First-principles data

* amorphous phase of In-Ga-Zn-O with 5:1:3 cation stoichiometry, O atom (bonded to 1 In, 1 Ga and 2 Zn at 1.83 to 2.31 Å), sample 4, generated by quenching, no defect introduced: HSE06 on r2SCAN geometries (remark: such values missed their lab check; a learned potential made the glass) ¹⁷O QCC (C_Q) 2.62 MHz
* amorphous InGaO_x (In/Ga = 1/1), Ga atom (bonded to 4 O; 3.48 Å from the defect) at an O vacancy holding one H (charge -1; as H on metal; the missing O was bonded to 3 In; nearest metals In at 1.7 Å, In at 1.9 Å, In at 2.4 Å, Ga at 3.4 Å and In at 3.4 Å): r2SCAN (remark: such values missed their lab check; a learned potential made the glass; metals trap two of the electrons, and in HSE06 such forms are almost never as stable as charge +1) gallium-71 quadrupolar coupling C_Q 21.7 MHz, EFG asymmetry parameter η 0.67
* c-In$_{2}$O$_{3}$, interstitial phosphorus: HSE06 closest phosphorus–oxygen distance, charge state +5 1.53 Å, closest phosphorus–oxygen distance, charge state +4 1.53 Å, closest phosphorus–oxygen distance, charge state +3 1.60 Å
* bcc Mo, r2SCAN-optimized geometry: LAK G/A (ballistic) across (001) 1.19 ×10¹⁵ S/m², G/A (ballistic) across (110) 1.11 ×10¹⁵ S/m², G/A (ballistic) across (111) 1.16 ×10¹⁵ S/m²
* a-HfO$_{2}$/a-Al$_{2}$O$_{3}$ stack, mean line of the regular Al atoms inside the amorphous Al2O3 in a stack: HSE06 ΔSCF (remark: one small model of the interface) E$_{B}$(Al 2p) with respect to the VBM of a-HfO$_{2}$, calibrated with a single experimental peak 71.93 eV
* amorphous InGaZnO$_{4}$ quenched at 3 K/ps, Zn atom (bonded to 4 O at 1.91 to 1.98 Å), sample 8, generated by quenching, no defect introduced: r2SCAN with semicore states (remark: such values missed their lab check; a learned potential made the glass) ⁶⁷Zn quadrupolar coupling constant C_Q 16.9 MHz
* a Si dangling bond (backed by two Si and one O) near the interface of SiO2 on Si0.75Ge0.25(001) strained to Si, 0.7 Å into the Si0.75Ge0.25 from interface 2, total charge 0, reaction: Si• + HF → Si-F + H: LC-ωPBE (remark: one path at one site in one model; the released atom ends up bonded, not free; not checked against measurements) energy of the initial state with respect to the neutral dangling bond plus free HF 0.45 eV, apparent reaction barrier measured from the isolated neutral dangling bond and gaseous HF 1.65 eV, energy of the reaction-path end point relative to the neutral dangling bond and HF at infinite separation -0.24 eV, ΔE(∞), reactants and products each at infinite separation 0.18 eV
* clean Cu(111) vs. a-Si$_{3}$N$_{4}$ bearing 4.3 NH$_{2}$/nm² and 4.3 NH/nm², initial uptake of tetrakis(tert-butoxo)hafnium after the inhibitor 3-hexyne (100 Pa; a layer with a one-molecule gap in each cell wherever it stays), precursor pressure at the surface 10 Pa: transition-state theory on rev-vdW-DF2//r2SCAN+rVV10 (no better than guessing on published processes) (remark: this method missed its lab check on sticking probabilities; first steps on ideal surfaces, not a film's selectivity; one patch of a glass that a learned potential made; the limits are for a further step that takes 1 s or no time; the slab has a lower form; this approach missed its lab check on selectivity; uptake on Cu(111) is rough) lower limit of log10 of the uptake-rate ratio Cu(111)/Si$_{3}$N$_{4}$ at 350 °C -4.1, upper limit of log10(R_Cu(111)/R_Si$_{3}$N$_{4}$) for uptake at 350 °C 0.2
* aqueous conversion of [NbO(C6H5O2)(OH)2(H2O)] (octahedral, singlet, ligand bound by 1 phenolic O and 1 phenolic OH, protonated at coordinated phenolic O) to [NbO(C6H5O2)(OH)2(H2O)2] (octahedral, singlet, ligand bound by 1 phenolic O, protonated at phenolic O), balanced by liquid water; ligand, in any protonation state: catecholate: ωB97M-V/SMD//B3LYP-D4 with 12 explicit outer waters and a learned potential's vibrations (remark: not checked against measurements; unsure by about 10 kJ/mol) ΔG° at 25 °C 21.0 kJ/mol
* otherwise H-covered Ge(110), band of the wag of PH2 bonded to Ge (one mode per cell) at the reacting site after the step PH3(g) → PH2* + H* (at two bonded surface atoms (bare Ge and bare Ge)), 1.4 nm² cell: r2SCAN+rVV10 (remark: not checked against measurements; this method's intensities are noisy on Si and Ge, and weak ones by twofold or more; the product may have lower forms) surface-normal component of the infrared intensity per cell 3.1 km/mol
* added lanthanum atom in amorphous silicon oxycarbide with 9% C and no H, q = +3, midgap Fermi level, mean over the most stable site in each supercell: PBEsol on r2SCAN geometries (remark: not checked against measurements; the glass is a bond-switching model) insertion energy relative to bulk La -0.26 eV, solution energy referenced to the isolated La atom -5.00 eV
* monoclinic HfO$_{2}$($\bar{1}$11) fluorinated to 18.3 F atoms/nm², surface Hf atom (bonded to 4 F and 4 O; 2.2 Å below the adsorbate-free surface's top heavy atom) beside intact adsorbed EtSH, areal coverage of 0.76 per square nanometer: r2SCAN ΔSCF on r2SCAN+rVV10 geometries (remark: its lab check passed, but had no case like this; the surface is metastable, as it has a lower form; a bond of the surface opens; less sure for a transition metal in a compound) ΔBE(Hf 4f7/2) vs. the substrate peak 0.97 eV, Hf 4f7/2 CLS in the initial-state approximation, relative to the substrate peak 0.65 eV, final-state (screening) contribution to the Hf 4f7/2 binding energy shift from the substrate line 0.32 eV